First-principles data

silicon carbide (No. 216), N replacing Si at a full screw dislocation, Burgers vector 1/2⟨110⟩, line along ⟨110⟩, core structure: glide set, reconstructed with a double period, one defect per 12.3 Å of line; r²SCAN (remark: not checked against measurements); charge transition level ε(+2/+1) at the dislocation core, relative to the bulk VBM 0.49 eV; charge transition level ε(+1/0) at the dislocation core, relative to the bulk VBM 1.21 eV; charge transition level ε(0/-1) at the dislocation core, relative to the bulk VBM 1.42 eV; charge transition level ε(+1/0) in the bulk, relative to the VBM 1.35 eV
AlN (P63mc), Sn on Al's site at the threading screw (c-type) dislocation, Burgers vector [0001], line along [0001], lowest core structure found, one defect per 10.0 Å of line; r²SCAN (remark: not checked against measurements); charge transition level ε(+1/0) at the dislocation core, relative to the bulk VBM 2.33 eV; charge transition level ε(0/-1) at the dislocation core, relative to the bulk VBM 2.40 eV; charge transition level ε(+1/-1) in the bulk, relative to the VBM 3.92 eV
silicon (No. 227), Zn substituting for Si at the Lomer dislocation, Burgers vector 1/2⟨110⟩, line along ⟨110⟩, glide plane (001), core structure: 5/7 ring, one defect per 15.4 Å of line; r²SCAN (remark: not checked against measurements; the crystal between the cell's cores is strongly sheared); charge transition level ε(-1/-2) at the dislocation core, relative to the bulk VBM 0.31 eV; charge transition level ε(+1/0) in the bulk, relative to the VBM 0.01 eV; charge transition level ε(0/-1) in the bulk, relative to the VBM 0.16 eV; charge transition level ε(-1/-2) in the bulk, relative to the VBM 0.45 eV
carbon (No. 227), B interstitial at the Lomer dislocation, Burgers vector 1/2⟨110⟩, line along ⟨110⟩, glide plane (001), core structure: 5/7 ring, one defect per 10.1 Å of line; HSE06 on r2SCAN geometries (remark: not checked against measurements; the crystal between the cell's cores is strongly sheared); charge transition level ε(0/-1) in the bulk, relative to the VBM 2.49 eV; charge transition level ε(-1/-2) in the bulk, relative to the VBM 5.09 eV
boron arsenide (No. 216), Fe_B substitutional defect at a 90° Shockley partial with As core, Burgers vector 1/6⟨112⟩, line along ⟨110⟩, glide plane (111), core structure: glide set, with the double-period reconstruction, one defect per 13.5 Å of line; r²SCAN (remark: not checked against measurements; an electronic state is unsure); charge transition level ε(+1/0) in the bulk, relative to the VBM 0.34 eV; charge transition level ε(0/-1) in the bulk, relative to the VBM 0.47 eV; charge transition level ε(-1/-2) in the bulk, relative to the VBM 1.37 eV
germanium (No. 227), C_i at the core of the undissociated screw dislocation, Burgers vector 1/2⟨110⟩, line along ⟨110⟩, core structure: glide set, reconstructed with a double period, one defect per 16.1 Å of line; r²SCAN (remark: not checked against measurements); charge transition level ε(+1/0) in the bulk, relative to the VBM 0.17 eV
gallium arsenide (No. 216), Au_Ga substitutional defect at a 30° Shockley partial with As core, Burgers vector 1/6⟨112⟩, line along ⟨110⟩, glide plane (111), core structure: glide set, with its core atoms paired along the line, one defect per 16.0 Å of line; r²SCAN (remark: not checked against measurements; includes the potential of a charged line, which depends on the cell); charge transition level ε(0/-1) at the dislocation core, relative to the bulk VBM 0.44 eV
boron nitride (No. 216), N vacancy at the undissociated screw dislocation, Burgers vector 1/2⟨110⟩, line along ⟨110⟩, lowest core structure found, one defect per 10.2 Å of line; r²SCAN (remark: not checked against measurements); charge transition level ε(+1/0) at the dislocation core, relative to the bulk VBM 2.73 eV; charge transition level ε(0/-1) at the dislocation core, relative to the bulk VBM 2.90 eV; charge transition level ε(+2/+1) in the bulk, relative to the VBM 0.11 eV; charge transition level ε(+1/-3) in the bulk, relative to the VBM 3.85 eV
gallium antimonide (No. 216), O substituting for Sb at the Sb core of a 90° Shockley partial, Burgers vector 1/6⟨112⟩, line along ⟨110⟩, glide plane (111), core structure: glide set, with the double-period reconstruction, one defect per 17.3 Å of line; r²SCAN (remark: not checked against measurements; includes the potential of a charged line, which depends on the cell); charge transition level ε(-1/-2) at the dislocation core, relative to the bulk VBM 0.31 eV